Calculated properties

trigonal TaMoGaC (tantalum molybdenum gallium carbide) (P-3m1)
functional: r2SCAN
density of states at the Fermi level with spin-orbit coupling: 0.43 per eV per atom

SrRhPdSn2 (P4/nmm)
functional: r2SCAN
density of states at the Fermi level with spin-orbit coupling: 0.53 per eV per atom

monoclinic Y5SnTe5 (yttrium tin telluride) (C2/m)
functional: r2SCAN+rVV10
density of states at the Fermi level with spin-orbit coupling: 0.22 per eV per atom

hexagonal intermetallic Ca2Sn (P63/mmc)
functional: r2SCAN
density of states at the Fermi level with spin-orbit coupling: 0.09 per eV per atom

TiMn6Sn6 (P6/mmm)
functional: r2SCAN
density of states at the Fermi level with spin-orbit coupling: 0.85 per eV per atom

tetragonal Ce2TaIr4Si3 (cerium tantalum iridium silicide) (P-4m2)
functional: r2SCAN
density of states at the Fermi level with spin-orbit coupling: 0.85 per eV per atom

tetragonal intermetallic Sr3YSn12 (P4/mmm)
functional: r2SCAN
density of states at the Fermi level with spin-orbit coupling: 0.40 per eV per atom

tetragonal intermetallic Ca3Au2Sn (P4/mmm)
functional: r2SCAN
density of states at the Fermi level with spin-orbit coupling: 0.47 per eV per atom

orthorhombic intermetallic Mg2Pd5Au (Pbam)
functional: r2SCAN
density of states at the Fermi level with spin-orbit coupling: 0.73 per eV per atom

monoclinic intermetallic Ca8PtAg2 (C2/m)
functional: r2SCAN
density of states at the Fermi level with spin-orbit coupling: 0.82 per eV per atom

tetragonal intermetallic HfNbFe2 (P4/mmm)
functional: r2SCAN
density of states at the Fermi level with spin-orbit coupling: 0.68 per eV per atom
SOC-corrected cohesive energy: 5.44 eV per atom

tetragonal La5Sn2Sb (lanthanum tin antimonide) (I4/mcm)
functional: r2SCAN
density of states at the Fermi level with spin-orbit coupling: 0.69 per eV per atom

monoclinic Au2GeP2 (C2/m)
functional: r2SCAN
density of states at the Fermi level with spin-orbit coupling: 0.30 per eV per atom

orthorhombic intermetallic Hf3Fe2Ga6 (Pmmn)
functional: r2SCAN
density of states at the Fermi level with spin-orbit coupling: 0.36 per eV per atom

tetragonal intermetallic V2RhIr (P4/mmm)
functional: r2SCAN
density of states at the Fermi level with spin-orbit coupling: 1.03 per eV per atom
SOC-corrected cohesive energy: 5.71 eV per atom

VWRh6 (P-6m2)
functional: r2SCAN
density of states at the Fermi level with spin-orbit coupling: 0.60 per eV per atom
SOC-corrected cohesive energy: 5.82 eV per atom